Within PBE, ordered ZrS1.75Se0.25 (R3m, rhombohedral) is found to have a ΔE_f of -1.52 eV/atom.